Simulation summary

| compound | symmetry | theory | result |
|---|---|---|---|
| Nb3Ag2AsS6 | Amm2, orthorhombic | r²SCAN | mean energy of the filled arsenic 4p states measured from the Fermi level -2.12 eV; S 3p orbital occupancy per atom 4.4; mean energy of the filled sulfur 3p states measured from the Fermi level -3.73 eV |
| Cs3UF8 | P63mc | r2SCAN+U | ΔE_f -3.46 eV atom⁻¹ |
| Fe3Zr | R-3m, rhombohedral | r²SCAN | plasma frequency ω_p 3.08 eV; v_F,rms 3.60 ×10⁵ m/s; λ × ρ_0 19.5 ×10⁻¹⁶ Ω m²; plasma frequency along the direction where it is lowest 2.81 eV; maximum plasma frequency 3.21 eV; ρ × λ (best axis) 17.8 ×10⁻¹⁶ Ω m² |
| ditin trisulfide | P21/m, monoclinic | r2SCAN+rVV10 | density of states effective mass of holes 0.69 m_0; N_V (300 K) 1.4e+19 per cm³; energy separation between the two highest valence bands 0.39 eV |
| GaIrFe2 | F-43m, cubic | r2SCAN + spin-orbit coupling | spin magnetization 1.26 T |
| GaZn2Ni | P63/mmc, hexagonal | r²SCAN | plasma frequency ω_p 6.26 eV; v_F,rms 9.32 ×10⁵ m/s; λ × ρ_0 12.1 ×10⁻¹⁶ Ω m²; plasma frequency along the direction where it is lowest 4.64 eV; maximum plasma frequency 6.93 eV; ρ × λ (best axis) 10.3 ×10⁻¹⁶ Ω m² |
| Sn4Ga3PdBa2 | P-4m2, tetragonal | r²SCAN | N(E_F) including spin-orbit coupling 0.40 per eV per atom |
| HfPb3Tl2Se6 | C2/m, monoclinic | r2SCAN+rVV10 | mean Tl Bader volume 28.7 Å³; mean Pb Bader volume 27.0 Å³; mean Hf Bader volume 14.1 Å³; mean Se Bader volume 31.7 Å³ |
| TiCr2In2S6 | C2/m, monoclinic | r²SCAN | first-neighbor distance r(Cr–S) 2.42 Å; first-neighbor distance r(Ti–S) 2.44 Å; first-neighbor distance r(In–S) 3.07 Å |
| Sn3PtSc3 | C2/m, monoclinic | r²SCAN | theoretical band gap with SOC 0.00 eV |
| RuFe3Hf2 | P63/mmc, hexagonal | r²SCAN | ΔE_f -0.31 eV atom⁻¹ |
| CdBa2SbP | P21/m, monoclinic | r2SCAN+rVV10 | V/N 35.4 Å³/atom |